Q: What does r²SCAN give for orthorhombic Fe-Co-Ni compound FeCo₃Ni₄ (Immm) (+1.6% biaxial strain parallel to (100))?
A: The lattice constant a is 3.412 Å, the lattice constant b is 3.615 Å, the lattice constant c is 14.12 Å, the density is 8.913 g/cm³, the mean distance to the nearest neighbour is 2.444 Å and the shortest distance from Co to its first shell of neighbours is 2.432 Å.

Q: What does MACE-MPA-0 (machine-learned potential) give for tetragonal Fe₄IrNiGe₂ (iron iridium nickel germanide) (P4̄m2) (remark: doubtful: it relaxed to a cell whose proportions differ from the given one's by over 8%)?
A: The lowest optical phonon at the zone centre (negative if imaginary) is 66.03 cm⁻¹.